- amorphous gallium zinc oxide with an atomic Ga:Zn ratio of 2:1, Zn atom (neighbours O at 1.94, 1.97, 1.97 and 2.34 Å; nearest metal Ga at 2.98 Å; 3.84 Å from the defect) at an O vacancy (charge +1; the missing O was bonded to 2 Ga and 1 Zn; nearest metals Ga at 1.7 Å, Zn at 2.3 Å, Ga at 3.1 Å, Ga at 3.3 Å and Ga at 3.4 Å): LAK on r²SCAN geometries (remark: not checked against measurements; a learned potential made the glass; it may ionize in a larger cell; the isotropic part lacks core polarization; this form is never the stable one in HSE06) isotropic value of the ⁶⁷Zn hyperfine A tensor 20.8 MHz, principal value of A(⁶⁷Zn) with the smallest magnitude 19.9 MHz, intermediate-magnitude ⁶⁷Zn A-tensor principal component 20.5 MHz, ⁶⁷Zn hyperfine tensor eigenvalue of greatest magnitude 22.0 MHz